First-principles data

Within GGA-PBEsol, perovskite-type SrTiO3 in which barium replaces 4 of the strontium atoms in 8 formula units (one quasi-random cell, (110) film at -2% biaxial strain, space group Ama2) (remark: not checked against measurements; for one orientation of the dopants) is found to have a strain energy relative to the stress-free cell of 48.7 meV per formula unit and a mean in-plane stress (positive if tensile) of -7.1 GPa.
RP-structured Ca4Ti3O10 (P21/c film in (001) orientation, strained 0% along both in-plane directions) was studied in r²SCAN+rVV10 (remark: not checked against measurements; the Ruddlesden-Popper cell can't hold tilts that may lower it), where its strain energy relative to the stress-free cell equals 3.4 meV per formula unit and its mean in-plane stress (positive if tensile) equals 0.0 GPa.